## UFeSi [Pnma], neutral Fe vacancy, 24-atom cell, from the pure elements
rVV10 results
remark: doubtful: it includes the strain energy of another functional's geometry
formation energy E_f: 1.21 eV

## tetragonal Y2AgGe2 (yttrium silver germanide) [P4/mbm], neutral nitrogen interstitial defect, 30 atoms per supercell, pure elements as reference
DFT-LDA results
remark: doubtful: it includes the strain energy of another functional's geometry
formation energy E_f: -1.91 eV

## tetragonal SrZrPd2 intermetallic [P4/mmm], neutral vacant zirconium site, 32 atoms per supercell, pure elements as reference
SevenNet-l3i5 (machine-learned potential) results
formation energy E_f: 1.41 eV

## orthorhombic HfTi3N (hafnium titanium nitride) [Pmn21], neutral vacant nitrogen site, 30 atoms per supercell, pure elements as reference
r2SCAN+SOC results
remark: doubtful: it includes the strain energy of another functional's geometry
formation energy E_f: 4.49 eV

## monoclinic In6NP3As2 [Cm], neutral vacant indium site (site 1 of 6), 36 atoms per supercell, pure elements as reference
DFT (PBEsol) results
remark: doubtful
formation energy E_f: 2.13 eV

## cubic LaPtCu4 intermetallic [F-43m], neutral vacant copper site, 24 atoms per supercell, pure elements as reference
DFT (r2SCAN) results
formation energy E_f: 0.53 eV

## rhombohedral Ga3B2P5 [R3m], neutral vacant gallium site (site 1 of 3), 30 atoms per supercell, pure elements as reference
DFT (r2SCAN) results
formation energy E_f: 3.16 eV

## rhombohedral MnFeBr4 (manganese iron bromide) [R-3m], neutral vacant iron site, 24 atoms per supercell, pure elements as reference
rVV10 results
formation energy E_f: 0.47 eV

## trigonal GaIn2P2As [P-3m1], neutral vacant phosphorus site, 24 atoms per supercell, pure elements as reference
DFT (r2SCAN) results
formation energy E_f: 0.02 eV

## Zr2TiPdTe8, neutral Ti-on-Zr antisite (site 2 of 2) in a sheet, 36-atom cell, from the pure elements
DFT-LDA results
remark: doubtful: it includes the strain energy of another functional's geometry
formation energy E_f: 0.71 eV

## trigonal Bi2Hf4AsP [P-3m1], neutral vacant hafnium site (next to 3 P), 32 atoms per supercell, pure elements as reference
DFT-LDA results
remark: doubtful: it includes the strain energy of another functional's geometry
formation energy E_f: 3.02 eV

## BaFeRhAs2 [I-4m2], neutral Rh-on-As antisite, 25-atom cell, from the pure elements
r2SCAN+rVV10 results
remark: doubtful: the cells may be in different spin or electronic states, so their differences needn't come from the stated change
formation energy E_f: 1.01 eV

## tetragonal MnFePt2Ni12 intermetallic [P4/mmm], neutral nickel on the platinum site (site 2 of 2), 32 atoms per supercell, pure elements as reference
MACE-MPA-0 (machine-learned potential) results
formation energy E_f: 0.17 eV

## triclinic Ga2ZnSSe3 [P1], neutral gallium self-interstitial, 35 atoms per supercell, pure elements as reference
vdW-DF results
remark: doubtful: it includes the strain energy of another functional's geometry
formation energy E_f: 3.06 eV

## trigonal Zn2Cd2SSe3 [P3m1], neutral hydrogen interstitial defect, 32 atoms per supercell, pure elements as reference
DFT (r2SCAN) results
formation energy E_f: 2.35 eV

## cubic ordered Mg0.75Zn0.25O [P-43m], neutral zinc on the magnesium site, 32 atoms per supercell, pure elements as reference
DFT-LDA results
formation energy E_f: 2.24 eV

## tetragonal Nb2VPd9 intermetallic [P4/mmm], neutral vacant palladium site (site 1 of 4), 24 atoms per supercell, pure elements as reference
MACE-MPA-0 (machine-learned potential) results
formation energy E_f: 2.07 eV

## CrTiTaC3 [Cm], neutral Ta vacancy (site 2 of 2), 24-atom cell, from the pure elements
DFT (PBEsol) results
formation energy E_f: 5.68 eV

## tetragonal Sr2PtH4 (strontium platinum hydride) [I4/mmm], neutral platinum self-interstitial, 35 atoms per supercell, pure elements as reference
MS0 results
remark: doubtful: it includes the strain energy of another functional's geometry
formation energy E_f: -0.03 eV

## rhombohedral NiCr2TiO6 (nickel chromium titanium oxide) [R3], neutral vacant oxygen site (site 1 of 2), 40 atoms per supercell, pure elements as reference
DFT (PBEsol) results
formation energy E_f: 4.95 eV

## cubic Nb2F5 (niobium fluoride) [Im-3m], neutral niobium self-interstitial, 42-atom host supercell, Nb-rich regime
DFT (PBEsol) results
formation energy E_f: 2.31 eV

## cubic MnFe2Al intermetallic [F-43m], neutral vacant manganese site, 32 atoms per supercell, pure elements as reference
DFT (PBEsol) results
remark: doubtful
formation energy E_f: 1.01 eV

## monoclinic GaIn4PSb4 [Cm], neutral vacant antimony site (site 1 of 4), 30 atoms per supercell, pure elements as reference
WC results
remark: doubtful: it includes the strain energy of another functional's geometry
formation energy E_f: 2.22 eV

## FeSeS [P213], neutral Se-on-S antisite, 24-atom cell, from the pure elements
DFT (r2SCAN) results
formation energy E_f: 0.49 eV